Computed values

rVV10 run on LaHCl2 in R3m, sheet, 3 layers (remark: doubtful) finished: electron affinity = 3.72 eV
DFT-r2SCAN run on LaAgPb, slab model of the (11-20) surface, about 7 Å thick, with Au for the outermost Ag (remark: doubtful) finished: electronic density of states near the Fermi level (within about 0.2 eV) = 0.392 states/eV per atom
rVV10 run on CdSn7O8 in P4mm, Li substituting for Sn (site 1 of 7), 1 in 14 finished: electronic density of states near the Fermi level (within about 0.4 eV) = 0.150 states/eV per atom
DFT-r2SCAN run on ScO in R-3m, substitutional Ta impurity at the Sc site (Ta_Sc) (6-fold site), 3.85% Ta finished: unit cell dimension a = 3.302 Å, lattice constant c = 18.08 Å, average nearest-neighbor distance at the 6-coordinate dopant site = 2.091 Å, ΔV_atom/V_atom = 0.049 %
DFT-HSE06 run on CaSn2, (10-10) film, about 12 Å thick, with Ge for the outermost Sn finished: calculated bandgap energy = 0.00 eV
DFT-r2SCAN run on Mn2Fe3Ga3 in Pmmm, neutral vacancy on the Fe sublattice (V_Fe) (site 2 of 3), 32-atom cell finished: average outward relaxation of the first-neighbor shell around the defect = -0.012 Å, max. displacement of host atoms = 0.037 Å
WC run on Mg2Y2Cu in Ibam finished: calculated bandgap energy = 0.00 eV
DFT-r2SCAN run on Ga3AlAs4 in P3m1, (11-20) surface, 8.0 Å film finished: valence band maximum below the vacuum level = 5.53 eV